an O vacancy with added H near the interface of SiO2 on the polar faces of 4H-SiC (model 3), 0.8 Å into the amorphous SiO2 from interface 1, the Si face, (0001), of 4H-SiC against SiO2; TASK (remark: one site in one model; its depth differs with its charge; the same calculation in HSE06 missed its lab check); (+1/0) charge transition level above the VBM of 4H-SiC: 1.45 eV; (0/-1) charge transition level above the VBM of 4H-SiC: 2.67 eV